First-principles data

With TM, we obtain for MgAl2Se3S (Cm) an enthalpy of mixing ΔH_mix from the I-42m end members MgAl2Se4 and MgAl2S4 of 4.111 meV per atom.